Computed values

gas-phase reaction Hf(NMe2)2 → Hf(NMe2) + NMe2
functional: a collision-limit estimate on ωB97M-V//PBE0-D3(BJ)
remark: not checked against measurements
log10 of an upper bound on the high-pressure rate constant in s⁻¹ (200 °C): -22.6
log10 of an upper bound on the high-pressure rate constant in s⁻¹ (300 °C): -15.2
log10 of an upper bound on the high-pressure rate constant in s⁻¹ (400 °C): -10.1